At the rev-vdW-DF2 level, the band of the C-H stretch of CH3 bonded to C (the lower in wavenumber of 2 such; one mode per cell) at the reacting site before the step Et* + H* → C2H6 (earlier: C2H6 dissociates at a bond to H) on bare Rh(111) surface (simulation cell of 1.0 nm²) (remark: such values missed their lab check in r2SCAN+rVV10) shows a vibrational frequency in the harmonic approximation of 2701 cm⁻¹. At the r2SCAN molecular dynamics level, the recoil ejection of O from the surface of fluorinated MgO(111), with 13.1 bridging F per nm² (kick along the outward normal to the O atom, which has 6 O-Mg bonds to the surface and lies 2.18 Å below the highest atom, 0.91 nm² cell at 0 K) (remark: not checked against measurements; it probably has to squeeze past another atom; from the kinematics of one elastic head-on hit from behind, so not a sputtering threshold) shows a min. He ion impact energy for threshold recoil of 34.8 eV, a min. Ne ion impact energy for threshold recoil of 22.6 eV, a min. Ar ion impact energy for threshold recoil of 27.3 eV, a min. Kr ion impact energy for threshold recoil of 41.4 eV, a min. Xe ion impact energy for threshold recoil of 57.6 eV and a minimum incident electron energy to transfer the threshold recoil energy of 143 keV. According to PBEsol, La solute at the Σ9(114)[1-10] STGB in bcc Mo (solute coverage of one atom per 0.84 nm²) (remark: the same calculation in r2SCAN missed its lab check) has a segregation energy at the most stable site, relative to a substitutional site in bulk Mo (negative = favorable segregation) of -2.87 eV. At the rev-vdW-DF2 level, an ordered monolayer of the silanetriol C6H8O3Si (O-H* + R-Si(OH)3 → O-Si(OH)2R* + H2O, R = phenyl) on hydroxylated rutile SnO2(110), with 4.7 terminal OH and 4.7 bridging OH per nm² (molecules packed at 4.66 per nm², 2 to a cell) (remark: this kind of calculation missed its lab check; sensitive to the slab's thickness; such changes were mostly too negative; the silanes aren't cross-linked; includes a rearrangement of the surface; may be far off, as the layer closes the slab's gap) shows a coating-induced vacuum level shift without band bending of -0.63 eV. According to r2SCAN-D4/SMD//B3LYP-D4, Si-N bond scission by aqueous HF in Si(NHSiH₃)(NH₂)₂-NH₂ (a model cluster for Si3N4) (3 added explicit waters, c(etchant) = 1 mol/L, along the associative path) (remark: this method missed its lab check; ωB97M-V's Si-N barriers are far below those from measured etch rates) has a ΔG‡(25 °C, largest rise from reactants or any earlier minimum, incl. off-path) of 22.4 kJ/mol and a log₁₀(k_TST/s⁻¹) per bond (25 °C, [etchant] = 1 M) of 8.9. At the r2SCAN+rVV10 level, 2H-MoSe₂ (P63/mmc) substitutionally doped with tin to 6.7×10²⁰ cm⁻³ (4.17% of the molybdenum sites) (layered bulk, periodic neutral impurities, cell held at the host r2SCAN+rVV10 lattice, point group -6m2 at the dopant) (remark: not checked against measurements) shows a mean Sn nearest-neighbour bond length of 2.666 angstrom, a shift of Sn away from its nominal lattice site of 0.00 angstrom, a mag. moment/dopant of 2 μB and an average distance from the original host atom to its nearest neighbors before substitution of 2.530 angstrom. According to r2SCAN+rVV10, the band of the Si-O stretch of OH bonded to Si (mixed with the motion of the slab's own bonds; 2 modes per cell) at the reacting site before the step O-HfI3* + H → O-HfI2* + HI (earlier: HfI4 binds at O-H and loses I as HI) on α-cristobalite SiO2(101) with 4.9 single silanols per nm² (1.6 nm² cell) (remark: such values missed their lab check in r2SCAN+rVV10) has an intensity-weighted band center in the harmonic approximation of 953 cm⁻¹ and a harmonic freq. (deuterated, H → D) of 935 cm⁻¹. At the DD-PBE0 on HSE06 geometries level, an O monovacancy (V_O) in ZrSiO₄ [I4₁/amd] (charge +1, spin 1/2, about Cs symmetry, nucleus: O with 1 Si at 1.61 Å and 2 Zr at 2.23 to 2.24 Å, 1.61 Å from the atom with the most spin) (remark: this charge is never the stable one) shows a ¹⁷O Fermi contact term of -49.9 MHz, an axial component of the ¹⁷O hyperfine tensor, (A∥ − A_iso)/2 of -13.6 MHz, a nuclear quadrupole coupling constant of ¹⁷O of 3.56 MHz and an integrated spin magnetization in the atom's Voronoi volume of 0.085 electrons. According to r2SCAN, an Au atom occupying a Zr lattice site (Au_Zr) in monoclinic ZrO₂ [P2₁/c] (charge -3, atom: O with 2 Zr at 2.00 to 2.22 Å, 1 Au at 2.01 Å and 1 O at 2.45 Å, 2.0 Å from the defect) has a ground-state partial charge on oxygen from Bader analysis of -1.14 e and a defect-induced change in the Bader charge on oxygen of 0.16 e. At the r2SCAN level, an O atom (bonded to 4 In; 3.88 Å from the defect) at an O vacancy with one H 2.6 Å away (charge -1; as H on metal; the missing O was bonded to 3 In and 1 Zn; the metals nearest to the vacant site are Ga at 1.7 Å, In at 1.7 Å, In at 2.5 Å, In at 2.9 Å and Zn at 3.2 Å) in amorphous phase of In-Ga-Zn-O with 4:1:1 cation stoichiometry (remark: such values missed their lab check; a learned potential made the glass; metals trap two of the electrons, and in HSE06 such forms are almost never as stable as charge +1) shows a ¹⁷O C_Q of -2.57 MHz and a ηQ of 0.57. According to r2SCAN+rVV10, the ligand transfer F* + SiCl4 → Cl* + SiFCl3, which hands Cl to a top Li atom (originally bonded to 5 F) on (100) surface of LiF (cell area 1.18 nm²) (remark: the saddle covers only a later part of the step) has a ΔZPE of activation from the adsorbed state of 0.02 eV and a change in zero-point energy from the separated reactants to the transition state of 0.03 eV. According to harmonic transition-state theory on r2SCAN+rVV10//rev-vdW-DF2, the dissociation of adsorbed TaI₂ into adsorbed TaI and I on the C-covered, Al-terminated Al₃Ta(110) surface (9.3 C nm⁻²) (A = 1.4 nm²) (remark: the same calculation in rev-vdW-DF2 missed its lab check on clean surfaces' barriers; the surface itself rearranges; the layer rearranges into a lower form than its reference; the layer has a lower arrangement that the search missed; counts from the reactant's rearranged layer; the top may be too high, as its layer is in a higher form than the reactant's; the search may have missed a lower arrangement of the layer; may include a further rebuilding of the surface) has a log10 of the reverse rate constant in s⁻¹ at 300 °C, per site at unit coverages of 2.6. At the rev-vdW-DF2 level, the reaction Pt(acac)2(g) + 6 H2O(g) → Pt(s) + 10 CO(g) + 13 H2(g) (acac: acetylacetonate) (remark: this method missed its lab check, putting depositions too far uphill) shows a ΔE_rxn (electronic) of 15.26 eV, a reaction free energy at 200 °C with each gas at 1 bar of 1.80 eV, a reaction free energy at 300 °C with each gas at 1 bar of -0.37 eV and a reaction free energy at 400 °C with each gas at 1 bar of -2.55 eV. At the PBEsol on r2SCAN geometries level, gallium impurity atoms dissolved in TiSi [Pnma] (rich limits from the elemental reference phases or the onset of spontaneous vacancy formation, neglecting secondary compound phases) (remark: the same calculation in r2SCAN missed its lab check) shows an activation energy for Si-vacancy-mediated diffusion at equilibrium under Ti-rich conditions, referenced to the most stable site of 4.20 eV and an equilibrium activation energy for diffusion by the Si vacancy mechanism, relative to its most stable site (Si-rich limit) of 5.91 eV. At the PBEsol (partly with r2SCAN force constants) + T-matrix and Boltzmann transport level, interstitial Fe in β-Si3N4 [P63/m] (neutral, 2 unpaired electrons, 1e20 defects/cm³, averaged over directions) (remark: the same calculation in r2SCAN missed its lab check; leaves out scattering by the defect's spin or reorientation; may not be converged in the phonon mesh; this method makes the pure crystal's conductivity far too high; rough, as an atom is too loosely held to be harmonic) shows a lattice thermal conductivity at 300 K with defect scattering from force-constant changes only (defect mass neglected) of 89.3 W/m·K. At the LAK on r2SCAN geometries level, an O atom (bonded to 2 In and 2 Zn; 3.72 Å from the defect) at an O vacancy holding one H (charge -1; as H on metal; the missing O was bonded to 1 In and 3 Zn; nearest metals Zn at 2.0 Å, Zn at 2.2 Å, In at 2.2 Å, Zn at 2.4 Å and Zn at 3.2 Å) in amorphous phase of In-Ga-Zn-O with 2:1:3 cation stoichiometry (remark: such values missed their lab check; a learned potential made the glass; it may ionize in a larger cell; metals trap two of the electrons, and in HSE06 such forms are almost never as stable as charge +1) shows a ¹⁷O C_Q of 1.86 MHz.